Computed values

## Yb3Ge5/AlAs(001) Schottky junction
r2SCAN with HSE06 band edges results
remark: this method failed a lab check: a barrier's change between two contacts on one III–V crystal; this method failed a lab check: a barrier's change between two nitrides or other such compounds on Si or Ge
electron barrier: 0.556 eV
hole barrier: 1.44 eV